Computed values

r²SCAN+rVV10 gives Zn2Te3O8 [C2/c] a theoretical minimum vertical gap between the valence and conduction bands of 3.75 eV.
DFT-HSE06 gives lead diselenide [I4/mcm] a theoretical minimum vertical gap between the valence and conduction bands of 0.73 eV.
DFT-HSE06 gives RbGaCr2O8 [C2/m] a theoretical minimum vertical gap between the valence and conduction bands of 3.92 eV.
r²SCAN+rVV10 predicts that Cs3K2AuSb2 [P6_3/mmc] has a theoretical minimum vertical gap between the valence and conduction bands of 0.87 eV.
r²SCAN+rVV10 predicts that Cs2ZrSnTe4 [Ama2] has a theoretical minimum vertical gap between the valence and conduction bands of 0.81 eV.
DFT-HSE06 predicts that KLiSiF6 [P312] has a theoretical minimum vertical gap between the valence and conduction bands of 9.80 eV.
DFT-HSE06 gives Cs3Hg6Sn4F23 [C2/m] a theoretical minimum vertical gap between the valence and conduction bands of 3.61 eV.
DFT-HSE06 predicts that ordered Sn0.5Ge0.5Te [R3m] has a theoretical minimum vertical gap between the valence and conduction bands of 0.92 eV.
DFT-HSE06 predicts that Zn2BeO3 [Cmc21] has a theoretical minimum vertical gap between the valence and conduction bands of 3.94 eV, a crystal density of 5.26 g/cc and an energy relative to the most stable decomposition products of 28 meV/atom.
r²SCAN+rVV10 predicts that NaBe2F5 [C2] has a theoretical minimum vertical gap between the valence and conduction bands of 7.73 eV.
DFT-HSE06 predicts that LaTeCl [P4/nmm] has a theoretical minimum vertical gap between the valence and conduction bands of 1.21 eV.
Experiment gives RuMo2Se4 (Chevrel phase, R-3) a band gap of 1.3 eV. DFT-HSE06 predicts that RuMo2Se4 [P-1] has a theoretical minimum vertical gap between the valence and conduction bands of 0.92 eV.